| crystal | symmetry | system | functional | remark | highest phonon wavenumber at q = 0 (without LO–TO splitting) [1/cm] |
|---|---|---|---|---|---|
| Pt₅Rh | C2/m | +3.6% strain along [100], no Poisson relaxation | DFT (PBEsol) | without LO-TO splitting | 193 |
| Zn₅Hg₃S₅Se₃ | P3m1 | +1.2% equibiaxial strain in (0001) | DFT (PBEsol) | without LO-TO splitting | 320 |
| Ni2AuAg | Fm-3m | - | DFT (PBEsol) | without LO-TO splitting | 218 |
| Ga₄ZnSr | P6/mmm | - | DFT (PBEsol) | without LO-TO splitting | 184 |
| PbGa₂PdCa | I4mm | - | SOGGA11 | doubtful: it relaxed to a cell whose proportions differ from the given one's by over 8%; without LO-TO splitting | 189 |
| NbScSrBaO₆ | Cm | - | r2SCAN+D3(BJ)-ATM | without LO-TO splitting | 816 |
| Ba2ScNaO4 | P4/mmm | - | MACE-MPA-0 (machine-learned potential) | without LO-TO splitting | 499 |
| Ta₃Te₄ | P6₃/m | - | PET-MAD-S 1.6 (machine-learned potential) | without LO-TO splitting | 213 |